Relaxed structures from a DFT study of P on O's site in MgZnO2 (Pmc21)

They can include metastable forms and reference structures, such as a clean host or a free molecule. Learned potentials proposed many of the starting structures, and made any amorphous part.

A periodic cell (Mg40O79PZn40, charge +3), relaxed in r2SCAN:
160
Lattice="13.0582 0 0 6.5291 5.614 -10.3053 6.5291 11.228 5.1527" pbc="T T T"
Zn 8.354 7.456 -7.852
Mg 13.111 10.298 -7.795
Mg 16.345 4.618 -7.689
Mg 13.052 4.682 -7.702
Mg 9.807 4.782 -7.699
P 6.915 5.62 -7.722
Zn 17.879 7.401 -7.722
Zn 11.551 7.547 -7.748
Zn 14.705 7.496 -7.741
Mg 19.625 10.217 -7.73
Mg 9.831 10.282 -7.707
Mg 16.366 10.257 -7.704
O 7.811 4.287 -7.175
O 21.267 9.293 -7.168
O 13.114 6.542 -7.105
O 16.3 6.491 -7.106
O 9.971 6.608 -7.092
O 17.996 9.268 -7.137
O 11.494 9.422 -7.142
O 14.714 9.38 -7.14
O 19.607 12.102 -7.12
O 13.085 12.166 -7.135
O 16.311 12.153 -7.098
O 22.9 12.169 -7.081
Zn 24.155 14.893 -5.29
Zn 4.884 3.718 -5.214
Zn 11.444 3.752 -5.154
Zn 8.17 9.33 -5.182
Zn 11.462 9.358 -5.166
Zn 14.689 9.362 -5.155
Mg 13.045 12.165 -5.204
Mg 19.595 12.173 -5.151
Zn 14.861 15.077 -5.195
Zn 14.676 3.738 -5.136
Zn 8.114 3.796 -5.068
Mg 9.844 6.604 -5.146
Mg 13.073 6.587 -5.143
Mg 16.302 6.563 -5.144
Zn 17.953 9.372 -5.149
Mg 9.811 12.167 -5.122
Mg 16.31 12.23 -5.149
Zn 18.001 14.994 -5.149
Zn 21.165 14.972 -5.13
O 9.775 4.701 -4.598
O 13.049 4.714 -4.551
O 16.335 4.683 -4.588
Mg 6.497 6.541 -4.561
O 8.182 7.456 -4.565
O 9.815 10.301 -4.554
O 19.603 10.295 -4.562
O 17.944 13.108 -4.57
O 6.472 4.624 -4.469
O 11.459 7.505 -4.525
O 14.696 7.501 -4.546
O 17.907 7.503 -4.543
O 13.078 10.357 -4.52
O 16.307 10.369 -4.543
O 21.244 13.088 -4.549
O 16.376 15.992 -4.511
O 19.589 15.956 -4.528
O 22.816 15.959 -4.519
O 11.529 13.193 -4.438
O 14.526 13.28 -4.363
O 13.195 16.174 -4.129
Mg 12.947 14.358 -3.158
Zn 4.901 1.848 -2.617
Zn 8.191 1.847 -2.612
Zn 11.455 1.867 -2.581
Zn 14.704 1.878 -2.559
Mg 9.825 4.632 -2.601
Mg 16.325 4.646 -2.614
Mg 13.064 4.667 -2.577
Zn 14.674 7.494 -2.569
Mg 9.745 10.15 -2.591
Mg 13.021 10.232 -2.564
Mg 16.383 10.182 -2.583
Mg 19.599 10.247 -2.59
Zn 18.014 13.136 -2.595
Zn 21.146 13.1 -2.559
Mg 6.517 4.535 -2.493
Zn 8.249 7.448 -2.546
Zn 11.461 7.469 -2.547
Zn 17.878 7.481 -2.527
Zn 14.805 12.571 -2.548
Zn 11.108 12.861 -2.403
O 6.527 6.489 -2.151
O 4.856 3.705 -1.978
O 8.206 3.714 -2.009
O 11.445 3.733 -1.98
O 14.695 3.764 -2.022
O 9.835 6.488 -1.966
O 16.293 6.513 -1.968
O 8.126 9.293 -1.987
O 17.991 9.333 -1.977
O 11.408 9.361 -1.967
O 14.694 9.409 -1.991
O 19.555 12.113 -1.975
O 13.014 12.232 -2.017
O 11.368 14.739 -2.04
O 17.904 14.992 -1.996
O 21.205 14.962 -1.983
O 13.076 6.532 -1.942
O 9.581 11.961 -1.888
O 16.448 12.067 -1.937
Mg 3.366 1.008 -0.067
Mg 6.547 6.57 -0.117
Mg 6.582 0.973 -0.037
Mg 9.826 0.98 -0.017
Mg 13.141 1.104 -0.046
Zn 8.213 3.746 -0.005
Zn 4.899 3.757 0.007
Zn 11.45 3.756 0.007
Zn 14.744 3.838 -0.041
Mg 9.826 6.544 0.007
Mg 13.077 6.565 0.03
Mg 16.327 6.578 0
Zn 8.16 9.338 -0.011
Zn 11.422 9.337 0.021
Zn 14.698 9.349 0.005
Zn 17.975 9.363 0.004
Mg 13.043 12.182 0.022
Mg 16.37 12.173 0.044
Mg 19.586 12.175 -0.004
Mg 9.725 12.117 0.089
O 1.755 1.95 0.449
O 6.567 4.718 0.526
O 8.167 7.446 0.548
O 17.991 7.468 0.538
O 11.39 13.049 0.538
O 14.704 13.113 0.481
O 4.974 1.884 0.575
O 8.205 1.871 0.578
O 11.481 1.85 0.622
O 3.305 4.735 0.634
O 9.828 4.686 0.633
O 13.082 4.688 0.61
O 11.439 7.461 0.611
O 14.709 7.482 0.612
O 9.779 10.244 0.634
O 13.065 10.31 0.579
O 16.337 10.299 0.596
O 19.602 10.302 0.601
O 17.974 13.102 0.592
O 21.19 13.09 0.611
Zn 4.923 7.449 2.504
Zn 8.179 7.468 2.514
Mg 6.54 10.268 2.547
Mg 16.311 10.266 2.547
Zn 11.452 7.459 2.589
Zn 14.706 7.468 2.599
Mg 9.811 10.232 2.576
Mg 13.068 10.252 2.559
O 9.809 12.106 3.129
O 13.085 12.139 3.127
O 11.442 9.345 3.18
O 8.147 9.352 3.214
O 14.704 9.358 3.188
O 17.969 9.354 3.157
O 16.347 12.131 3.156
O 19.6 12.107 3.193

A periodic cell (Mg40O79PZn40, charge +3), relaxed in r2SCAN with forces of up to 0.17 eV/Å left:
160
Lattice="13.0582 0 0 6.5291 5.614 -10.3053 6.5291 11.228 5.1527" pbc="T T T"
Mg 13.017 10.28 -7.907
Mg 9.814 4.61 -7.773
Mg 16.304 4.753 -7.764
Zn 8.336 7.489 -7.801
Mg 13.081 4.658 -7.721
Zn 11.42 7.46 -7.724
Zn 14.594 7.513 -7.724
Mg 19.557 10.231 -7.7
Mg 9.746 10.267 -7.694
Mg 16.317 10.26 -7.687
Zn 17.893 7.424 -7.551
O 5.164 4.259 -7.216
O 11.417 9.37 -7.214
O 14.62 9.411 -7.204
O 13.041 12.132 -7.244
O 9.796 6.471 -7.107
O 13.014 6.519 -7.112
O 16.169 6.566 -7.091
O 17.931 9.319 -7.092
O 21.185 9.279 -7.119
O 16.309 12.149 -7.135
O 19.579 12.106 -7.105
O 22.842 12.149 -7.146
P 6.204 5.579 -6.846
Zn 14.835 14.97 -5.384
Zn 8.288 3.693 -5.266
O 6.491 5.041 -5.262
Mg 13.064 12.177 -5.276
Zn 24.412 15.007 -5.297
Zn 11.437 3.755 -5.161
Zn 14.658 3.76 -5.156
Zn 11.425 9.373 -5.202
Zn 14.643 9.381 -5.199
Mg 16.301 12.213 -5.172
Mg 22.846 12.215 -5.189
Zn 17.999 14.967 -5.17
Zn 21.203 14.981 -5.165
Zn 4.826 3.777 -5.081
Mg 9.77 6.573 -5.138
Mg 13.024 6.58 -5.146
Mg 16.262 6.626 -5.131
Zn 8.145 9.372 -5.123
Zn 17.922 9.396 -5.109
Mg 19.578 12.179 -5.137
O 13.1 15.805 -4.804
O 16.321 4.735 -4.554
O 11.395 7.503 -4.577
O 14.629 7.52 -4.551
O 9.798 10.347 -4.574
O 16.263 10.346 -4.565
O 13.028 10.355 -4.57
O 17.936 13.091 -4.561
O 21.224 13.098 -4.575
O 14.622 13.152 -4.552
O 16.34 15.91 -4.591
O 22.857 15.917 -4.56
O 9.772 4.7 -4.544
O 13.05 4.71 -4.532
O 8.19 7.516 -4.476
O 19.574 10.307 -4.522
O 11.474 13.145 -4.55
O 19.597 15.929 -4.537
O 17.822 7.555 -4.406
Mg 6.473 6.718 -4.228
Mg 13.297 14.857 -3.166
Zn 11.397 12.696 -2.69
Zn 4.896 1.846 -2.607
Zn 8.174 1.849 -2.569
Zn 11.43 1.859 -2.564
Zn 14.663 1.852 -2.586
Mg 9.811 4.625 -2.573
Mg 13.031 4.639 -2.556
Mg 16.262 4.645 -2.573
Zn 11.436 7.487 -2.591
Zn 14.618 7.48 -2.571
Mg 9.769 10.249 -2.596
Mg 13.077 10.226 -2.606
Mg 16.339 10.211 -2.595
Zn 14.888 12.83 -2.594
Zn 17.996 13.101 -2.575
Zn 21.196 13.128 -2.6
Zn 8.323 7.547 -2.465
Mg 19.581 10.288 -2.546
Zn 17.73 7.544 -2.415
O 6.507 6.527 -2.17
O 4.832 3.722 -2.015
O 8.197 3.721 -1.964
O 14.66 3.723 -1.98
O 13.023 6.511 -1.955
O 8.154 9.391 -1.961
O 11.421 9.382 -2.02
O 14.696 9.359 -1.983
O 9.769 12.142 -1.97
O 13.094 12.163 -2.009
O 19.618 12.158 -1.966
O 14.853 14.706 -2.045
O 17.983 14.974 -1.988
O 21.279 14.993 -1.988
O 11.419 3.72 -1.937
O 9.838 6.487 -1.947
O 16.217 6.481 -1.915
O 17.967 9.381 -1.938
O 16.457 12.03 -1.924
Mg 6.526 4.592 -1.832
Mg 3.257 0.921 -0.062
Mg 6.511 6.696 -0.08
Mg 6.518 0.94 -0.021
Mg 13.046 0.895 0.007
Mg 9.803 0.96 0.026
Zn 4.739 3.67 0.03
Zn 11.447 3.668 0.049
Zn 14.632 3.724 -0.006
Mg 9.836 6.542 0.022
Mg 13.037 6.545 0.019
Mg 16.251 6.546 0.049
Zn 11.444 9.345 -0.029
Zn 14.676 9.349 0.01
Zn 8.176 9.409 0.037
Zn 17.924 9.414 0.046
Mg 9.792 12.207 0.006
Mg 13.082 12.191 -0.012
Mg 16.344 12.177 0.037
Mg 19.589 12.21 0.004
Zn 8.29 3.691 0.052
O 6.499 4.718 0.294
O 8.176 7.475 0.491
O 17.912 7.479 0.508
O 11.457 13.164 0.508
O 1.62 1.815 0.589
O 4.871 1.825 0.582
O 8.142 1.841 0.589
O 3.201 4.672 0.64
O 9.834 4.681 0.649
O 13.043 4.673 0.638
O 11.43 7.486 0.601
O 14.647 7.479 0.61
O 9.833 10.339 0.553
O 13.05 10.336 0.578
O 16.284 10.319 0.623
O 19.581 10.334 0.593
O 14.688 13.117 0.586
O 17.957 13.111 0.603
O 21.23 13.114 0.579
O 11.45 1.795 0.728
Zn 8.173 7.439 2.48
Zn 4.865 7.469 2.498
Mg 9.84 10.266 2.504
Mg 13.057 10.269 2.549
Zn 11.442 7.475 2.586
Zn 14.65 7.486 2.59
Mg 6.526 10.27 2.561
Mg 16.288 10.279 2.573
O 8.195 9.337 2.999
O 17.931 9.344 3.067
O 9.794 12.133 3.123
O 11.439 9.361 3.154
O 14.673 9.366 3.166
O 16.327 12.14 3.206
O 19.581 12.131 3.188
O 13.047 12.15 3.151

A periodic cell (Mg16O31PZn16, charge +3), relaxed in r2SCAN with forces of up to 0.25 eV/Å left:
64
Lattice="-6.5291 5.614 5.1527 -6.5291 5.614 -5.1527 -6.5291 -5.614 5.1527" pbc="T T T"
Mg -6.443 4.44 -2.535
O -4.816 3.572 -1.981
O -8.161 3.799 -1.958
O -9.779 6.528 -1.986
Zn -11.417 4.031 -0.122
Mg -9.796 0.913 -0.038
Mg -3.301 0.922 0.015
Zn -8.178 3.712 0.018
Zn -4.899 3.67 -0.002
Mg -9.763 6.591 -0.019
Mg -6.569 0.985 0.058
Zn -11.417 9.296 0.082
O -11.494 1.953 0.161
O -4.906 1.811 0.648
O -13.088 4.707 0.621
O -9.764 4.725 0.581
O -11.422 7.411 0.6
O -8.251 1.832 0.655
O -6.533 4.534 0.716
O -13.046 10.32 0.66
Zn -11.802 2.472 1.986
Zn -14.978 2.045 2.441
Mg -6.552 -0.926 2.507
Mg -3.233 -0.936 2.527
Mg -9.738 4.709 2.54
Mg -9.777 -1.108 2.555
Zn -4.951 1.822 2.607
Zn -8.219 1.864 2.602
Mg -16.387 4.619 2.639
Mg -13.173 4.838 2.587
Zn -11.422 7.335 2.578
Zn -14.7 7.548 2.617
Mg -6.537 4.437 2.664
O -11.469 4.033 3.035
O -4.9 -1.767 3.072
O -16.348 6.532 3.086
O -8.115 -1.857 3.186
O -6.618 0.91 3.182
O -8.227 3.69 3.23
O -14.696 3.764 3.17
O -9.757 6.514 3.226
O -4.889 3.67 3.267
O -13.123 6.63 3.256
O -9.998 0.726 3.356
P -11.63 0.957 3.588
Mg -6.604 -4.752 5.008
Zn -11.457 3.874 4.988
Mg -6.544 0.974 5.145
O -11.554 1.726 5.073
Zn -8.162 -1.864 5.15
Zn -14.689 3.737 5.156
Zn -8.171 3.746 5.205
Mg -9.704 0.862 5.414
O -8.135 -3.791 5.719
O -9.829 4.646 5.728
O -13.068 4.686 5.707
O -9.808 -1.009 5.834
O -14.695 1.879 5.773
O -8.149 1.877 5.786
O -16.328 4.694 5.763
Mg -13.107 0.84 5.961
Zn -14.806 1.932 7.769
O -13.05 0.852 8.079
Zn -11.432 1.959 8.245

A periodic cell (Mg40O79PZn40, charge +3), relaxed in r2SCAN with forces of up to 0.12 eV/Å left:
160
Lattice="13.0582 0 0 6.5291 5.614 -10.3053 6.5291 11.228 5.1527" pbc="T T T"
Zn 7.864 8.097 -8.153
Zn 17.635 7.667 -7.82
Mg 13.05 10.256 -7.765
Mg 9.841 10.413 -7.761
Mg 6.613 4.404 -7.701
Mg 9.803 4.466 -7.747
Mg 13.061 4.616 -7.714
Mg 16.348 4.619 -7.711
Zn 14.635 7.435 -7.698
Zn 11.474 7.521 -7.722
Mg 16.279 10.309 -7.721
Mg 19.496 10.483 -7.743
O 14.675 9.335 -7.166
O 11.388 9.363 -7.159
O 21.194 9.708 -7.195
O 13.068 12.133 -7.207
O 16.298 12.177 -7.19
O 12.994 6.502 -7.102
O 16.324 6.509 -7.103
O 17.957 9.409 -7.146
O 22.893 12.24 -7.126
O 19.548 12.284 -7.1
O 9.571 6.287 -6.88
P 7.953 6.542 -6.615
Zn 14.684 9.35 -5.158
Zn 11.437 9.373 -5.16
Zn 8.152 9.504 -5.248
Mg 13.064 12.178 -5.214
Mg 16.319 12.192 -5.201
Mg 22.869 12.221 -5.155
Zn 14.695 14.942 -5.196
Zn 17.947 14.98 -5.159
Zn 4.89 3.681 -5.122
Zn 8.148 3.655 -5.117
Zn 11.432 3.679 -5.146
Zn 14.688 3.736 -5.141
Mg 16.332 6.547 -5.133
Mg 13.08 6.555 -5.137
O 8.074 7.324 -5.119
Zn 17.951 9.357 -5.14
Mg 19.578 12.237 -5.133
Zn 21.227 14.973 -5.131
Zn 24.51 14.972 -5.136
Mg 9.922 6.439 -4.843
O 13.035 4.688 -4.574
O 16.343 4.684 -4.564
O 14.706 7.467 -4.577
O 9.789 10.301 -4.581
O 13.059 10.311 -4.579
O 16.321 10.31 -4.593
O 19.582 10.312 -4.577
O 11.461 13.089 -4.564
O 14.685 13.071 -4.6
O 17.924 13.098 -4.565
O 21.231 13.087 -4.555
O 9.784 4.576 -4.459
O 11.464 7.496 -4.547
O 17.954 7.475 -4.54
O 13.101 15.943 -4.477
O 16.291 15.927 -4.534
O 19.578 15.9 -4.526
O 22.88 15.9 -4.521
O 6.525 4.521 -4.377
Mg 6.478 6.431 -4.302
Zn 4.872 1.803 -2.588
Zn 8.169 1.781 -2.564
Zn 11.431 1.825 -2.601
Zn 14.681 1.855 -2.621
Mg 13.038 4.647 -2.62
Mg 16.333 4.633 -2.608
Zn 14.678 7.476 -2.587
Mg 9.803 10.281 -2.606
Mg 13.062 10.255 -2.597
Mg 16.313 10.258 -2.611
Mg 19.584 10.291 -2.605
Zn 14.706 12.95 -2.618
Zn 11.435 13.059 -2.579
Zn 17.954 13.054 -2.583
Zn 21.23 13.107 -2.57
Mg 9.8 4.518 -2.508
Zn 11.498 7.511 -2.545
Zn 17.811 7.546 -2.52
Mg 6.526 4.42 -2.416
O 6.53 6.466 -2.19
O 14.679 3.763 -2.091
O 9.825 6.464 -2.065
Zn 8.205 7.481 -2.076
O 11.464 3.698 -1.967
O 13.067 6.505 -1.978
O 16.298 6.496 -1.97
O 14.693 9.346 -2.004
O 8.158 9.365 -2.041
O 11.417 9.367 -2.003
O 17.964 9.381 -2.01
O 9.797 12.134 -1.994
O 13.05 12.105 -1.971
O 16.348 12.089 -1.973
O 19.601 12.136 -1.997
O 14.752 14.785 -1.951
O 17.977 14.932 -1.97
O 11.453 14.959 -1.954
O 21.235 14.984 -1.975
O 8.196 3.648 -1.891
O 4.83 3.672 -1.933
Zn 14.695 3.894 -0.163
Mg 13.057 0.92 -0.064
Mg 6.475 6.502 -0.051
Mg 3.232 0.932 -0.041
Mg 6.506 0.917 0.022
Mg 9.791 0.903 -0.002
Zn 4.835 3.68 0.031
Zn 11.465 3.726 -0.013
Mg 9.856 6.501 -0.007
Mg 13.071 6.595 -0.012
Mg 16.306 6.593 -0.001
Zn 8.164 9.4 0.013
Zn 11.437 9.368 -0.008
Zn 14.693 9.36 -0.001
Zn 17.95 9.376 -0.012
Mg 13.059 12.144 0
Mg 16.323 12.14 -0.005
Mg 9.785 12.169 -0.026
Mg 19.592 12.175 -0.03
Zn 8.18 3.663 0.077
O 1.611 1.965 0.382
O 8.155 7.425 0.378
O 6.508 4.646 0.549
O 17.969 7.471 0.524
O 8.16 1.789 0.639
O 11.453 1.828 0.623
O 9.816 4.649 0.612
O 3.259 4.719 0.589
O 13.057 4.713 0.606
O 11.424 7.472 0.557
O 14.689 7.479 0.601
O 9.792 10.294 0.579
O 13.059 10.28 0.615
O 16.33 10.277 0.615
O 19.59 10.299 0.566
O 11.418 13.031 0.589
O 14.693 13.011 0.619
O 17.958 13.039 0.579
O 21.217 13.077 0.557
O 4.841 1.804 0.654
Zn 4.926 7.533 2.538
Zn 8.145 7.483 2.476
Mg 6.533 10.271 2.532
Mg 9.775 10.272 2.549
Zn 14.698 7.535 2.596
Zn 11.394 7.562 2.552
Mg 13.059 10.273 2.589
Mg 16.34 10.257 2.587
O 8.149 9.337 3.115
O 19.593 12.12 3.15
O 11.401 9.411 3.166
O 14.698 9.402 3.19
O 17.989 9.38 3.179
O 9.76 12.124 3.163
O 13.037 12.139 3.215
O 16.348 12.12 3.202

A periodic cell (Mg16O31PZn16, charge +2, atomic moments summing to 0.6 μB), relaxed in r2SCAN:
64
Lattice="-6.5291 5.614 5.1527 -6.5291 5.614 -5.1527 -6.5291 -5.614 5.1527" pbc="T T T"
Mg -6.521 4.384 -2.624
Mg -9.783 4.643 -2.572
O -8.186 3.688 -1.993
O -4.855 3.696 -1.973
O -9.769 6.519 -1.988
Mg -9.694 0.888 -0.019
Mg -6.506 0.953 -0.012
Zn -8.136 3.726 -0.006
Zn -4.927 3.711 0.017
Zn -11.423 3.921 0.001
Mg -9.808 6.596 -0.015
Mg -3.269 0.92 0.079
Zn -11.373 9.323 0.055
O -11.383 1.899 0.267
O -8.131 1.847 0.566
O -4.886 1.837 0.612
O -13.085 4.716 0.603
O -9.743 4.727 0.58
O -11.46 7.449 0.615
O -13.066 10.31 0.592
O -6.533 4.543 0.802
Zn -11.178 2.066 2.226
Mg -6.537 -0.917 2.545
Zn -8.087 1.883 2.535
Mg -9.692 4.724 2.547
Mg -9.799 -0.933 2.576
Zn -4.892 1.849 2.58
Zn -14.814 1.981 2.582
Mg -13.047 4.689 2.555
Zn -14.709 7.424 2.552
Zn -11.408 7.414 2.592
Mg -6.484 4.479 2.761
O -9.737 0.966 3.048
O -11.343 3.861 3.038
O -4.916 -1.805 3.145
O -8.153 -1.775 3.22
O -6.506 0.929 3.188
O -8.174 3.723 3.225
O -4.81 3.697 3.24
O -14.687 3.804 3.166
O -16.335 6.5 3.154
O -13.07 6.54 3.177
O -9.791 6.521 3.278
P -12.686 1.153 3.602
Mg -9.838 0.933 5.004
O -11.838 1.659 4.982
Zn -11.443 3.851 4.986
Mg -6.562 -4.679 5.115
Zn -8.189 -1.831 5.192
Mg -6.578 0.972 5.152
Zn -14.691 3.74 5.159
Zn -8.205 3.71 5.183
O -9.847 -0.885 5.725
O -8.26 1.83 5.726
O -13.04 4.667 5.722
O -8.141 -3.756 5.776
O -9.841 4.629 5.77
O -16.309 4.681 5.777
O -14.802 1.92 5.889
Mg -13.241 0.834 6.098
Mg -9.809 -0.954 7.689
Zn -14.873 2.018 7.868
O -13.073 0.903 8.164
Zn -11.389 1.927 8.295

A periodic cell (Mg16O31PZn16, charge +2, atomic moments summing to 0.6 μB), relaxed in r2SCAN with forces of up to 0.11 eV/Å left:
64
Lattice="-6.5291 5.614 5.1527 -6.5291 5.614 -5.1527 -6.5291 -5.614 5.1527" pbc="T T T"
Mg -6.507 4.384 -2.815
Mg -9.766 4.712 -2.56
O -8.146 3.736 -2.037
O -4.887 3.764 -2.005
O -10.079 6.475 -1.742
Mg -9.655 0.943 -0.081
Zn -8.142 3.729 -0.054
Zn -11.316 9.308 -0.058
Mg -6.428 0.98 0.008
Mg -3.155 0.956 0.022
Zn -11.373 3.783 -0.039
Zn -4.878 3.753 -0.033
Mg -13.065 6.591 0.009
Mg -9.943 6.473 0.213
O -11.286 1.874 0.318
O -13.005 10.283 0.396
O -8.071 1.858 0.561
O -4.773 1.879 0.588
O -13.005 4.702 0.621
O -6.509 4.664 0.559
O -9.745 4.629 0.674
O -11.485 7.514 0.69
P -13.636 1.342 2.065
Zn -11.353 1.93 2.328
Zn -8.192 1.851 2.533
Mg -6.532 4.517 2.527
Mg -9.803 -0.923 2.59
Mg -6.492 -0.92 2.594
Zn -4.993 1.858 2.559
Mg -9.77 4.628 2.626
Mg -13.046 4.659 2.602
Zn -14.654 7.442 2.55
Zn -11.415 7.472 2.658
O -4.872 -1.819 3.141
O -9.862 0.958 3.112
O -11.412 3.731 3.148
O -4.855 3.746 3.122
O -16.299 6.534 3.117
O -8.143 -1.856 3.165
O -6.594 0.928 3.197
O -8.158 3.713 3.155
O -13.029 6.529 3.203
O -9.737 6.535 3.195
O -14.749 3.934 3.268
Zn -15.151 2.072 3.472
Mg -6.239 -4.77 4.759
Zn -8.074 -1.77 5.134
Mg -9.798 0.974 5.079
Zn -8.178 3.708 5.115
Zn -11.369 3.772 5.128
Zn -14.635 3.948 5.27
O -14.769 1.908 5.596
O -7.788 -3.885 5.735
O -9.74 -0.931 5.674
O -11.394 1.897 5.694
O -8.176 1.853 5.729
Mg -13.056 0.968 5.804
O -16.323 4.728 5.786
O -12.967 4.731 5.789
O -9.737 4.729 5.767
Mg -9.815 -0.905 7.638
Zn -14.76 1.94 7.702
Zn -11.252 1.992 7.674
O -13.046 0.915 7.953

A periodic cell (Mg16O31PZn16, charge +2, atomic moments summing to 0.7 μB), relaxed in r2SCAN with forces of up to 0.16 eV/Å left:
64
Lattice="-6.5291 5.614 5.1527 -6.5291 5.614 -5.1527 -6.5291 -5.614 5.1527" pbc="T T T"
O -6.518 5.208 -3.852
Mg -6.526 3.54 -2.755
Mg -9.774 4.696 -2.554
O -8.282 3.568 -1.998
O -4.771 3.567 -1.995
O -9.785 6.603 -2.002
Mg -6.529 1.014 -0.059
Zn -11.429 3.868 -0.071
Zn -11.095 9.283 -0.088
Mg -9.796 0.987 -0.011
Mg -3.261 0.988 -0.013
Zn -8.147 3.757 -0.039
Zn -4.91 3.756 -0.038
Mg -9.77 6.61 -0.037
O -11.373 1.994 0.485
O -9.766 4.753 0.54
O -8.162 1.876 0.555
O -4.896 1.875 0.557
O -13.058 4.765 0.596
O -11.447 7.545 0.624
O -6.529 4.616 0.697
Zn -14.785 2.033 2.449
Zn -11.324 2.035 2.448
Mg -6.529 -0.895 2.51
Zn -8.135 1.854 2.513
Zn -4.921 1.857 2.515
Mg -9.733 4.644 2.491
Mg -9.811 -0.917 2.598
Mg -6.53 4.637 2.639
Mg -13.057 4.728 2.558
Zn -14.895 7.299 2.6
Zn -11.22 7.298 2.6
P -13.055 0.481 2.73
O -8.143 -1.801 3.11
O -4.914 -1.802 3.109
O -14.716 3.84 3.14
O -11.397 3.842 3.14
O -13.057 6.674 3.092
O -9.8 0.99 3.154
O -6.528 0.951 3.174
O -8.15 3.727 3.199
O -4.91 3.729 3.201
O -16.465 6.447 3.188
O -9.649 6.446 3.187
Mg -6.528 -4.45 5.135
Zn -8.16 -1.747 5.083
Mg -9.82 0.991 5.119
Mg -6.53 0.997 5.128
Zn -8.504 3.662 5.059
Zn -14.647 3.783 5.131
Zn -11.471 3.786 5.131
Mg -13.057 0.872 5.402
O -8.213 -3.622 5.638
O -9.82 -0.864 5.698
O -14.672 1.897 5.719
O -11.444 1.9 5.716
O -13.059 4.766 5.69
O -8.145 1.929 5.774
O -16.279 4.751 5.786
O -9.838 4.753 5.786
Mg -9.852 -0.972 7.649
Zn -14.665 1.939 7.74
Zn -11.45 1.937 7.737
O -13.057 0.914 8.332
